Computed values

ZnCa$_{3}$O$_{4}$ [Cmmm] (under uniaxial strain of -2.4% in the [001] direction) was studied in rigid-ion Morse (force field), where its volume equals 12.5 Å³/atom.

Within r²SCAN+D3(BJ), Sn$_{3}$SSe$_{5}$ [R3] (+1.2% [1$\bar{1}$00]/[11$\bar{2}$0] shear strain) is found to have an energy relative to the unstrained cell of 0.486 meV/atom and a shear stress of 0.504 GPa.

Within DFT (r2SCAN), MgCaSrAsP [Cmc2$_{1}$] is found to have a calculated smallest direct gap of 1.649 eV.

Within vdW-DF-C09, SnHfO3 [R3m] is found to have a calculated band gap of 2.74 eV.

Within optB88-vdW, monoclinic Zr2SSeTe2 [Pm, #6] is found to have a density of states within about 0.2 eV of the Fermi level of 0.194 states/eV per atom.

Rh$_{5}$Nb [Cmmm] (-1.2% biaxial strain parallel to (001)) was studied in MS1, where its density of states within about 0.2 eV of the Fermi level equals 0.673 states/eV per atom.

Within HSEsol, Pd$_{2}$W [Immm] ((001) plane strained biaxially by +3%, remaining dimensions unchanged) is found to have a lowest optical phonon at the zone centre (negative if imaginary) of 102.6 cm⁻¹.

Na$_{2}$KAs [R3m] (lattice fixed to that of KNa$_{2}$P) was studied in DFT (r2SCAN), where its calculated band gap equals 0.29 eV.

Within DFT (r2SCAN), MgHg2S3 [Cmc21] is found to have a volume of 24.8 Å³/atom.

In2Ga2TeS5 [Cm] was studied in r²SCAN+D3(BJ), where its hole mass (harmonic mean over directions) equals 0.482 m_e, its highest zone-centre vibration of the computed cell equals 392.3 cm⁻¹ and its energy of mixing from InGaTe3 and InGaS3 in the Cmc21 structure equals 14.15 meV/atom.

Within r²SCAN+D4, SrHOI [P6$_{3}$mc] (under 1.5 GPa pressure) is found to have a lowest optical phonon at the zone centre (negative if imaginary) of 32.69 cm⁻¹, a mean electronic relative permittivity of 3.351, a long-wavelength refractive index (mean over directions) of 1.831 and a birefringence (extraordinary less ordinary index) of -0.008.

Within MS-B86bl, Al$_{8}$NiCu$_{3}$ [Pm$\bar{3}$m] (remark: doubtful) is found to have a density of states within about 0.4 eV of the Fermi level of 0.280 states/eV per atom.